compound & case & theory & energy relative to the unstrained cell [meV/atom] & mean in-plane stress, positive in tension [N/m] \\
\hline
Ti3SnSe8 & freestanding sheet, under an in-plane biaxial strain of -2% & CHGNet 0.3.0 (machine-learned potential) & 1.974 & -0.439 \\